First-principles data

Calculations on the (100) surface of Hf2CuSb3 (space group P-4m2) (ending in half a plane of HfSb2 over HfCuSb) with r2SCAN yield a surface formation energy of 1.16 J m⁻². Calculations on the (010) surface plane of Ca₂MgCrN₄ (space group Pmn2₁, #31) (Ca₂N₂-terminated, with MgCr beneath) with r2SCAN yield a surface formation energy of 1.03 J m⁻². With r2SCAN, we obtain for the (100) surface plane of BaIrIn₄ (space group Pmma, #51) (terminated by a half layer of In, with In and BaIrIn beneath) a surface formation energy of 0.94 J m⁻². Calculations on the (110) surface plane of BaIn₂ (space group Imma, #74) (In-terminated, with Ba beneath) with r2SCAN yield a surface formation energy of 0.79 J m⁻².